DFT results

Al4Mg (space group I4/m, No. 87) was studied in r2SCAN, where its bulk modulus equals 77 GPa.

double perovskite Ba2O6ScTa was studied in r2SCAN, where its bulk modulus equals 163 GPa.

MnP2RuSr (space group I-4m2, No. 119) was studied in r2SCAN, where its bulk modulus equals 80 GPa.

HfO6Sr4 (space group R-3c, No. 167) was studied in r2SCAN, where its bulk modulus equals 97 GPa.

LaYAu2Si2 (space group P-3m1) was studied in r2SCAN, where its bulk modulus equals 101 GPa.

Within r2SCAN+rVV10, BaMgGeS4 (space group P21/m) is found to have a bulk modulus of 38 GPa.

BNb4Zn (space group P4/mcc, No. 124) was studied in r2SCAN, where its bulk modulus equals 187 GPa.

Y4RhAg3 (space group P4/mmm) was studied in r2SCAN, where its bulk modulus equals 81 GPa.

C4H14MgN2O10P2 (space group P21) was studied in r2SCAN+rVV10, where its bulk modulus equals 34 GPa.

Within r2SCAN+U, Cu3NiO9P2 (space group P2_1/c, No. 14) is found to have a bulk modulus of 125 GPa.

Au5Pt (space group C2/m, No. 12) was studied in r2SCAN, where its bulk modulus equals 169 GPa.

MoSi2-type Zr2Pd (space group I4/mmm) was studied in r2SCAN, where its bulk modulus equals 130 GPa.

MgCd4S5 (space group R3m) was studied in r2SCAN+rVV10, where its bulk modulus equals 62 GPa.

Br6SrTh (space group Pmma, No. 51) was studied in r2SCAN+rVV10, where its bulk modulus equals 29 GPa.

Within r2SCAN, LaRhSn2 (space group Cmcm, No. 63) is found to have a bulk modulus of 91 GPa.

CaNi4P4Y (space group P4/mmm, No. 123) was studied in r2SCAN, where its bulk modulus equals 140 GPa.

RhSnTi (space group P6_3/mmc, No. 194) was studied in r2SCAN, where its bulk modulus equals 159 GPa.

CH6MnN10 (space group P2_1/c, No. 14) was studied in r2SCAN+rVV10, where its bulk modulus equals 20 GPa.

Fe2Hf4Sn5 (space group P2/m, No. 10) was studied in r2SCAN, where its bulk modulus equals 100 GPa.

Within r2SCAN, La2PdRh4Sb3 (space group P-4m2, No. 115) is found to have a bulk modulus of 128 GPa.

Within r2SCAN, W2Rh3Ir3 (space group Amm2) is found to have a bulk modulus of 348 GPa.

Within r2SCAN, BaCrO6Se (space group C2, No. 5) is found to have a bulk modulus of 109 GPa.

Within r2SCAN, Ti2MnCoIr2Ga2 (space group P-4m2) is found to have a bulk modulus of 182 GPa.

Within r2SCAN, C2NbSc2 (space group R-3m, No. 166) is found to have a bulk modulus of 129 GPa.

Within r2SCAN, AgAl6Zn (space group Amm2, No. 38) is found to have a bulk modulus of 92 GPa.

Within r2SCAN, Gd2O4Sr (space group Fd-3m, No. 227) is found to have a bulk modulus of 111 GPa.

Within r2SCAN, GaOSY3 (space group P2_1/m, No. 11) is found to have a bulk modulus of 67 GPa.

As2Ca2OSr2 (space group I4/mmm, No. 139) was studied in r2SCAN+rVV10, where its bulk modulus equals 59 GPa.

Within r2SCAN, CuGa2Sr2Zn (space group Ibam, No. 72) is found to have a bulk modulus of 41 GPa.

Within r2SCAN, AsBiMgO5 (space group P-1, No. 2) is found to have a bulk modulus of 70 GPa.

Br7Cs3Sn2 (space group I4/mmm, No. 139) was studied in r2SCAN+rVV10, where its bulk modulus equals 19 GPa.

Within r2SCAN, Fe2NZr4 (space group Fd-3m, No. 227) is found to have a bulk modulus of 135 GPa.